First-principles data

## hexagonal LiBaAs (No. 194)
EV93 results
mean electron mass: 0.43 m_e

## monoclinic La3YSc2Se3S3 (No. 8), with the lattice vectors of La3YLu2Se3S3
PBEsol results
remark: without LO-TO splitting
top optical phonon: 298 cm-1

## tetragonal V3Pd2 (No. 139)
HSE06 results
density of states within about 0.2 eV of the Fermi level: 0.557 states/eV per atom

## rhombohedral WMo6 (No. 166)
r2SCAN results
resistivity from phonons at 300 K (in the basal plane): 6.028 μΩ cm
resistivity from phonons at 300 K (along c): 6.213 μΩ cm
electron-phonon coupling constant λ: 0.390
electrons' mean free path at 300 K: 13.03 nm